DFT results

| crystal | space group | case | method | result |
|---|---|---|---|---|
| 2H-tungsten(IV) telluride | - | Ni on the W site, 1 out of 8 | HSE06 | calculated energy gap between occupied and unoccupied states 0.000 eV |
| monoclinic CaGaAlS4 | C2/c | Co on the Ga site, 1 out of 6 | SCAN0 | calculated energy gap between occupied and unoccupied states 1.608 eV; total spin moment m_s of the cell 4 μ_B; max. atomic spin moment m_s 2.679 μ_B |
| monoclinic NbVO5 | C2/m | Ti on the Nb site, 1 out of 6 | HSE06+D3(BJ) | calculated energy gap between occupied and unoccupied states 2.216 eV; total spin moment m_s of the cell 1 μ_B; max. atomic spin moment m_s 0.710 μ_B |
| tetragonal GeS2 (germanium disulphide) | P42/nmc | Mn on the Ge site, 1 out of 8 | rev-vdW-DF2 | calculated energy gap between occupied and unoccupied states 0.000 eV |
| trigonal SrBi2O6 | P-31m | Ru on the Bi site, 25% Ru-doped | PBEsol | calculated energy gap between occupied and unoccupied states 0.000 eV |
| triclinic In7As2Sb5 | P1 | Se on the As site (site 2 of 2), 1 out of 4 | r2SCAN | calculated energy gap between occupied and unoccupied states 0.000 eV |
| trigonal WMoS2Te2 | P-3m1 | neutral interstitial Te, cell size N_atoms = 48 | HSE06 | calculated energy gap between occupied and unoccupied states 0.000 eV |
| monoclinic K3LiIrO4 | C2/c | neutral Li-site vacancy, cell size N_atoms = 36 | PBEsol | calculated energy gap between occupied and unoccupied states 0.080 eV |
| Bi3Te2S | P-3m1 | - | optB88-vdW | calculated energy gap between occupied and unoccupied states 0.000 eV |
| antiperovskite Sr3SnO | Pm-3m | - | r2SCAN+D3(BJ)-ATM | calculated energy gap between occupied and unoccupied states 0.026 eV |
| MgCdHg3Te5 | Cm | As substituting for Te (next to 3 Cd and 1 Hg), 1 in 15 | PBEsol | calculated energy gap between occupied and unoccupied states 0.000 eV |
| In5Ga2PSb6 | R3m | - | r2SCAN | calculated energy gap between occupied and unoccupied states 0.000 eV |
| triclinic TiSn4S9Se | P1 | neutral Sn antisite on the S site (site 9 of 9), cell size N_atoms = 30 | rVV10 | calculated energy gap between occupied and unoccupied states 0.000 eV; calculated largest E_g near the Fermi energy 0.204 eV |
| rhombohedral InGaSSe | R3m | - | rVV10 | calculated energy gap between occupied and unoccupied states 0.155 eV |
| trigonal Sn4S3Se5 | P3m1 | P on the Se site (site 2 of 5), 1 out of 15 | rev-vdW-DF2 | calculated energy gap between occupied and unoccupied states 0.000 eV |
| rhombohedral Ga7AlP4As4 | R3m | neutral As-site vacancy (site 3 of 4), cell size N_atoms = 48 | LDA | calculated energy gap between occupied and unoccupied states 0.000 eV |